Simulation summary

According to r²SCAN+U shifted to the HSE06 gap, Zn2Mn3O8 (C2/m) has a refractive index at long wavelengths of 2.36, an electronic permittivity of 5.57, a refractive index at 589 nm of 2.48, a birefringence at long wavelengths of 0.150, a birefringence at 589 nm of 0.176 and a Abbe number of 14.
At the r²SCAN+U shifted to the HSE06 gap level, TbMnO4 (I41/amd) shows a refractive index at long wavelengths of 2.09, an electronic permittivity of 4.39, a refractive index at 589 nm of 2.17, a birefringence at long wavelengths of 0.203, a birefringence at 589 nm of 0.232 and a Abbe number of 17.